{"formula": "rhombohedral perovskite BiAlO3", "case": "neutral H in an interstitial position (H_i), 40-site supercell, all Δμ = 0 relative to the elemental phases", "xc": "r2SCAN+D4", "remark": "doubtful: it includes the strain energy of another functional's geometry", "defect formation enthalpy ΔH_f [eV]": 2.5}
{"formula": "GeSi2N4", "sg": "Pm", "case": "neutral Ge-on-Si antisite (site 1 of 4), 28-atom cell, from the pure elements", "xc": "PBE", "defect formation enthalpy ΔH_f [eV]": 2.3}
{"formula": "BaNa2S2", "sg": "No. 164", "case": "neutral S self-interstitial (S_i), 30-site supercell, all Δμ = 0 relative to the elemental phases", "xc": "PBEsol", "defect formation enthalpy ΔH_f [eV]": 0.6}
{"formula": "Ni2Zn2SbAs", "sg": "P4mm", "case": "neutral Sb-on-As antisite, 24-atom cell, from the pure elements", "xc": "MACE-MPA-0 (machine-learned potential)", "defect formation enthalpy ΔH_f [eV]": -0.1}
{"formula": "Mg6CdZnO8", "sg": "No. 10", "case": "neutral vacancy on the Mg sublattice (VMg) (site 4 of 4), 32-site supercell, all Δμ = 0 relative to the elemental phases", "xc": "MACE-MPA-0+D3(BJ) (machine-learned potential)", "defect formation enthalpy ΔH_f [eV]": 7.2}
{"formula": "Bi2Sb2Se3Te3", "sg": "No. 8", "case": "neutral H in an interstitial position (H_i), 30-site supercell, all Δμ = 0 relative to the elemental phases", "xc": "PBE", "remark": "doubtful: it includes the strain energy of another functional's geometry", "defect formation enthalpy ΔH_f [eV]": 1.3}
{"formula": "ZrSiS", "sg": "P4/nmm", "case": "neutral B interstitial, 24-atom cell, from the pure elements", "xc": "LAK", "remark": "doubtful: it includes the strain energy of another functional's geometry", "defect formation enthalpy ΔH_f [eV]": 3.9}
{"formula": "Cd2SbPS6", "case": "neutral Sb-on-Cd antisite (SbCd) in a sheet, 30-site supercell, all Δμ = 0 relative to the elemental phases", "xc": "RPBE", "remark": "doubtful: it includes the strain energy of another functional's geometry", "defect formation enthalpy ΔH_f [eV]": 1.8}
{"formula": "calcite-type gallium orthoborate", "case": "neutral vacancy on the B sublattice (VB), 40-site supercell, all Δμ = 0 relative to the elemental phases", "xc": "PBE", "defect formation enthalpy ΔH_f [eV]": 10.3}
{"formula": "Nb2CN", "sg": "No. 166", "case": "neutral vacancy on the N sublattice (VN), 28-site supercell, all Δμ = 0 relative to the elemental phases", "xc": "PBE", "remark": "doubtful: it includes the strain energy of another functional's geometry", "defect formation enthalpy ΔH_f [eV]": 1.1}
{"formula": "Y2TaNbO8", "sg": "No. 5", "case": "neutral Nb-on-Y antisite (NbY) (site 1 of 2), 24-site supercell, all Δμ = 0 relative to the elemental phases", "xc": "SevenNet-l3i5 (machine-learned potential)", "defect formation enthalpy ΔH_f [eV]": 5.6}
{"formula": "TaWMo4P6", "sg": "No. 25", "case": "neutral H in an interstitial position (H_i), 24-site supercell, all Δμ = 0 relative to the elemental phases", "xc": "SevenNet-0 (machine-learned potential)", "defect formation enthalpy ΔH_f [eV]": 1.0}